First-principles data

crystal  space group  case  method  remark  result
hydroxylated (101) face of α-cristobalite SiO2 with 4.9 OH nm⁻² present as single silanols  -  band of the rock of CH3 bonded to In (mixed with the motion of the slab's own bonds; 3 modes per cell) at the reacting site after the step O-SiMe3* + InMe3 → O-InMe2* + SiMe4 (earlier: SiMe3(NMe2) binds at O-H and loses NMe2 as HNMe2), slab model with a cell area of 1.6 nm²  GGA-PBEsol  not checked against measurements; another conformer than in r2SCAN+rVV10; the product may have lower forms; less sure, as it couples to atoms that were held  IR intensity per cell with the field normal to the surface 73 km/mol
CH2CH2OH on PF3-precovered Mo(110) (3.6 PF3/nm²)  -  periodic surface cell of 1.12 square nanometres  rev-vdW-DF2  this method missed its lab check on clean surfaces  ΔE_f (vs. CH4(g), H2O(g), H2(g)) 0.52 eV; change in E_ads with respect to the pristine surface (positive = less strongly bound) -0.37 eV
a-InGaZnO (In:Ga:Zn = 2:3:1)  -  Ga atom (bonded to 4 O at 1.80 to 1.90 Å), non-defective cell, melt-quench realization 5  LAK on r2SCAN geometries  such values missed their lab check; a learned potential made the glass  C_Q (e²qQ/h) of ⁷¹Ga -15.2 MHz
amorphous organosilicate dielectric (SiCOH) containing one -CH3 group per silicon atom (simulated as Si22C22O33H66)  -  reaction Si-O + CH3OH → Si-OCH3 + H-O of one molecule with one Si-O bond, one bond selected for low E_TS, r = 1.63 Å, θ(Si–O–Si) = 132°, nearest neighbors of attacked Si: 3 O and 1 C, of leaving O: 2 Si  rev-vdW-DF2 on r2SCAN+rVV10 geometries  not checked against measurements; the glass is a bond-switching model  encounter complex energy relative to the infinitely separated molecule and glass -0.47 eV
bixbyite indium oxide  No. 206  palladium substituting for indium (Pd(In)), charge 0, spin 1/2, on the In site with 6 O at a mean 2.18 Å, about Ci symmetry, nucleus: O with 3 In at 2.11 to 2.18 Å and 1 Pd at 2.27 Å, 2.27 Å from the atom with the most spin, mean of 2 alike  HSE  -  isotropic ¹⁷O HFCC -76.5 MHz; anisotropic ¹⁷O hyperfine coupling constant b (A∥ = a + 2b) -21.7 MHz; eQV_zz/h at the ¹⁷O nucleus 1.51 MHz; η_Q 0.48; net spin within the atom's Voronoi cell 0.135 electrons; l = 0 projected spin population in the atom's PAW sphere 0.010 electrons
a-InGaZnO (In:Ga:Zn = 1:3:2)  -  Zn atom (bonded to 4 O; 3.52 Å from the defect) at interstitial H (charge +1; as a hydroxyl; nearest metals Zn at 2.5 Å, Zn at 2.5 Å, In at 2.6 Å, In at 2.7 Å and In at 2.8 Å)  HSE06 on r2SCAN geometries  such values missed their lab check; a learned potential made the glass  C_Q(⁶⁷Zn) 35.0 MHz
silicon-rich a-SiN:H ([H] = 13 at.%, cell composition Si52N56H16)  -  reaction Si-Si + H2 → Si-H + H-Si of one molecule with one Si-Si bond, at one 2.6 Å Si–Si bond selected for a low-lying TS, attacked centre linked to 2 N and 2 Si, leaving centre to 1 N and 3 Si with its back bonds at 109°, 112° and 126° to that bond  rev-vdW-DF2 on r2SCAN+rVV10 geometries  not checked against measurements; the glass is a bond-switching model  encounter complex energy relative to the infinitely separated molecule and glass -0.12 eV
Pca2₁ ZrO2 with Mg on 6.25% and Mo on 6.25% of the cation sites  -  σ = 0, one Zr28Mg2Mo2O64 SQS supercell, coherent polarization reversal with polar/spacer layer exchange  r2SCAN+rVV10  -  mean displacement of the anion sublattice relative to the cation sublattice 0.548 Å; average dynamical charge per anion along the switching path -2.00 e
the reaction Cu(CH3)* + H* → Cu* + CH4* on Al/Cu-terminated θ-CuAl2(101)  -  -  rev-vdW-DF2  this method missed its lab check  activation energy relative to the separately adsorbed reactants 1.16 eV
single Sc atom on free-standing monolayer 1H-WSe2 with one Se of the top layer substituted by O  -  -  rev-vdW-DF2 on r2SCAN+rVV10 geometries  the same calculation in r2SCAN+rVV10 missed its lab check  binding strength at the deepest site, measured from the isolated atom (positive if bound) 2.99 eV; penetration transition-state energy vs. free atom 0.09 eV; ΔE at the most stable site, relative to an adatom on the defect-free sheet -1.50 eV; transition-state energy for passing through the sheet, relative to an adatom on the pristine sheet 1.58 eV
hydroxylated monoclinic HfO2(001), with 7.6 bridging OH per nm²  -  band of the bend of OH bonded to two Hf (the 4th highest in wavenumber of 5 such; 2 modes per cell) at the reacting site after the step O-H* + (O)2HfCl2* → (O)3HfCl* + HCl (earlier: HfCl4 binds at O-H and loses Cl as HCl, then the grafted group loses Cl as HCl to another O-H; one surface proton had also moved), 1.1 nm² cell  GGA-PBEsol  not checked against measurements; the product may have lower forms  IR intensity per cell with the field normal to the surface 26 km/mol
clean β2(2×4) reconstruction of InAs(001)  -  neutral Ga atom on In's site, 2.96 nm² simulation cell  HSE06-D3(BJ)//r2SCAN+rVV10  r2SCAN+rVV10 missed its lab check  segregation energy L6 → L2 (4-fold), negative = favourable 0.15 eV; segregation energy from the sixth atomic layer to the second atomic layer (a threefold site), negative if favourable 0.12 eV; E(layer 4) − E(layer 6) -0.02 eV
Zn adatom on free-standing monolayer 2H-WSe2  -  -  HSE  such sites, shapes and spins missed their lab check  Δz of Zn above the outermost atomic plane (q = 0) 3.52 Å; Bader charge of the Zn atom in charge state 0 0.03 e
cubic diamond (carbon)  -  nitrogen–germanium defect pair (N(C)–Ge(C)), charge 0, spin 1/2, about Cs symmetry, nucleus: C with 4 C at 1.53 to 1.55 Å, 2.35 Å from the atom with the most spin  PBEsol on HSE06 geometries  -  isotropic ¹³C hyperfine coupling constant 21.3 MHz; ¹³C anisotropic hyperfine parameter b (A∥ = a + 2b) 1.68 MHz; net spin within the atom's Voronoi cell 0.018 electrons
aqueous conversion of [Zr(C3H2O4)(OH)(H2O)4]⁺ (distorted pentagonal bipyramidal, singlet, ligand bound by 2 carboxyl O) to [Zr(C3H2O4)(OH)(H2O)3]⁺ (octahedral, singlet, ligand bound by 2 carboxyl O)  -  balanced by liquid water; ligand, in any protonation state: malonate  LC-ωPBE-D3(BJ)/SMD//B3LYP-D4 with no outer waters  not checked against measurements  standard Gibbs free energy change at 25 °C 5.6 kJ/mol
HfO2 with the monoclinic P21/c structure and dual cation substitution by Si (3.12%) and Ce (3.12%)  -  zero stress, one Hf30SiCeO64 special quasirandom structure (SQS)  GGA-PBEsol  not checked against measurements  energy above the polar orthorhombic phase (Pca2_1) -51.8 meV per formula unit
gaseous BH(NH2)  -  name: amidohydridoboron  binary-encounter-Bethe (BEB) theory on G0W0 levels//ωB97X-D3(BJ)  not checked against measurements  Maxwellian-averaged ionization rate coefficient at an electron temperature of 2 eV 2.8e-16 m³/s; Maxwellian-averaged ionization rate coefficient at an electron temperature of 3 eV 1.7e-15 m³/s; Maxwellian-averaged ionization rate coefficient at an electron temperature of 5 eV 8.8e-15 m³/s; Maxwellian-averaged ionization rate coefficient at an electron temperature of 10 eV 4e-14 m³/s
gallium phosphide (GaP)  -  vacancy–tin defect pair (V(Ga)–Sn(Ga)), minimum-energy geometry along the jump path  GGA-PBEsol  a rival form or path lies close; not checked against measurements  Ω_rel for q = -2 with E_F at the valence-band maximum -8.6 Å³; Ω_rel for q = -2 with E_F at the conduction-band minimum -1.8 Å³
Si–N bond rupture upon HF attack on the silicon nitride model compound SiF3-NHSiH3 in aqueous media  -  1 extra explicit H2O, 1 M etchant, associative mechanism  LC-ωPBE-D3(BJ)/SMD//B3LYP-D4  this method missed its lab check  reactant-complex free energy at 25 °C, referenced to the free reactants 25.8 kJ/mol; activation free energy ΔG‡ from the isolated reactants to TS1 at 25 °C (H transfer with formation of the Si-F bond) 34.0 kJ/mol; relative Gibbs energy of intermediate 1 (adduct, 25 °C, separated reactants = 0) 28.6 kJ/mol; G(TS2) − G(separated reactants) for H transfer at 25 °C 50.8 kJ/mol; ΔG(separated reactants → adduct Int2) at 25 °C -28.2 kJ/mol; G(TS3, Si-O forming) − G(separated reactants) at 25 °C -16.7 kJ/mol
bare (110) facet of RuO2  -  etch step *OH + *OH → *O + H2O(g) (H2O forming from OH and a neighbouring OH; once the site has reacted with 2 HCl), in-plane supercell area: 1.18 nm2  rev-vdW-DF2//r2SCAN+rVV10  not checked against measurements; a better way to the gas may need less; its electronic state is in doubt; r2SCAN+rVV10's magnetism here may be an artefact; the initial surface may have a lower form  maximum energy climb along the path through desorption, from any state to a later one 2.79 eV
β-Si3N4(0001) with 6.0 F and 6.0 NH per nm²  -  etch step H(g) → H (on the site's own Si), with the surface's N-Si parted (the first reaction of H• near the Si-N back bond (to *NH) of (*N)2(*NH)SiF), 1.50 nm² cell  HSE06-D3(BJ)//r2SCAN+rVV10 with a CCSD(T) cluster correction  not checked against measurements  E_ads of the reactant (negative if bound) -0.02 eV; reaction energy ΔE_r (product relative to isolated reactants) 1.40 eV
fluorine substituting for oxygen in amorphous indium gallium zinc oxide (In:Ga:Zn = 1:2:1)  -  local environment of the original O: Ga–O 1.84 and 1.93 Å, In–O 2.10 Å, Zn–O 2.30 Å  r²SCAN  a learned potential made the glass; not checked against measurements; one site in one model  Fermi level, counted upwards from the conduction band minimum, at which the ion takes two electrons and parts into a neutral O vacancy and a distant ion (charge +1) 0.49 eV
one adsorbed cobalt atom on a dimerized Ge(100)-(2×1) surface whose dimer atoms each carry a single hydrogen atom  -  not restricted to non-reactive adsorption  HSE06+D3(BJ)//r2SCAN+rVV10  the same calculation in r2SCAN+rVV10 missed its lab check; an atom lies within the surface; it reacts with the surface, and a lower structure may well be missing  adsorption energy relative to the isolated gas-phase atom (positive = exothermic) 1.78 eV
a bilayer of PtSSe (S-Pt-Se from the bottom) on PtS2 in AbC BcA stacking  -  sites lettered from the bottom, anions in capitals, strained to a common lattice  optB86b-vdW  not checked against measurements  vacuum-aligned VBM (upper-side vacuum) -5.306 eV; E_C − E_vac,top -4.340 eV